{"compound": "amorphous InGaZnO4", "system": "O atom (of those within 4 Å) whose 1s level changes most at an O vacancy (charge +2)", "method": "r²SCAN with half a core hole", "remark": "such values missed their lab check; a learned potential made the glass; some sites include a lasting rearrangement of the glass", "shift of the centroid of the O K-edge absorption (relative to the same atom without the defect, mean over the 6 sites where it's bonded to 1 In and 2 Ga) [eV]": -0.05, "shift of the centroid of the O K-edge absorption (relative to the same atom without the defect, mean over the 6 sites where it's bonded to 1 In, 1 Ga and 1 Zn) [eV]": -0.09, "shift of the centroid of the O K-edge absorption (relative to the same atom without the defect, mean over the 9 sites where it's bonded to 1 In, 1 Ga and 2 Zn) [eV]": -0.21, "shift of the centroid of the O K-edge absorption (relative to the same atom without the defect, mean over the 3 sites where it's bonded to 1 In and 2 Zn) [eV]": -0.28}
{"compound": "In-Ga-O in the amorphous phase (In:Ga at. ratio 1:1)", "system": "O atom (of those within 4 Å) whose 1s level changes most at an O vacancy (charge +2)", "method": "r²SCAN with half a core hole", "remark": "such values missed their lab check; a learned potential made the glass; some sites include a lasting rearrangement of the glass", "shift of the centroid of the O K-edge absorption (relative to the same atom without the defect, mean over 16 sites) [eV]": -0.06, "shift of the centroid of the O K-edge absorption (relative to the same atom without the defect, lowest of 16 sites) [eV]": -0.62, "shift of the centroid of the O K-edge absorption (relative to the same atom without the defect, highest of 16 sites) [eV]": 0.48, "scatter (1σ) of the shift of the centroid of the O K-edge absorption (over 16 sites) [eV]": 0.30, "shift of the centroid of the O K-edge absorption (relative to the same atom without the defect, mean over the 4 sites where it's bonded to 2 In and 1 Ga) [eV]": -0.06, "shift of the centroid of the O K-edge absorption (relative to the same atom without the defect, mean over the 6 sites where it's bonded to 1 In and 2 Ga) [eV]": 0.08}